First-principles data

[r2SCAN meta-GGA] TiNi7 (Fm-3m), neutral Ti-on-Ni antisite (next to 12 Ni), 32-atom cell: DOS within ~0.4 eV of E_F = 0.855 states/eV per atom, spin polarisation near the Fermi level = -60.43 %, total spin moment per cell = 8.583 μ_B, highest spin moment of any atom = 0.907 μ_B